HISS run on bixbyite In2O3 in Ia-3, Ir on In's site, on the In site with 6 O neighbours at a mean 2.18 Å, net spin 1 μB at charge +1 and 0 μB at charge 0 (remark: the carrier changes its orbital on the way; the host also self-traps holes; such barriers missed their lab check, and real ones can be far lower) finished: Marcus barrier height for hole trapping at the defect with charge 0 = 0.95 eV